Calculated properties

| compound | case | method | shortest nickel–boron distance [Å] | sheet deformation energy [eV] |
|---|---|---|---|---|
| one Ni atom on unsupported monolayer h-BN with a hole formed by removing one N and its three neighbours, its 6 rim atoms each bonded to one H | transition state for permeation through the layer | r²SCAN+rVV10 | 2.30 | 0.81 |